First-principles data

| Compound | Case | Theory | Remark | Result |
|---|---|---|---|---|
| Ru(0001), with a quarter layer of O in hcp hollows (2×2) | F atom (bonded to C; one of 3 alike) of intact adsorbed CF3, coverage 0.99 per nm² | r2SCAN ΔSCF on r2SCAN+rVV10 geometries | its lab check passed, but had no case like this | core-level F 1s binding energy (from the Fermi level, calibrated to one measured line) 685.55 eV |
| aminated monoclinic HfO₂(001) with 3.8 × 10¹⁴ cm⁻² bridging NH₂ and 3.8 × 10¹⁴ cm⁻² bridging OH | F atom (bonded to C; one of 6 alike) of intact adsorbed hexafluoroacetylacetone (enol), coverage = 0.95/nm2 | PBEsol ΔSCF on r2SCAN+rVV10 geometries | its lab check passed, but had no case like this; the surface is metastable, as it has a lower form; at best metastable, as a reacted form is lower; a bond of the surface opens | core-level F 1s binding energy (from the vacuum level of the adsorbate-free surface, calibrated to one measured line) 692.57 eV |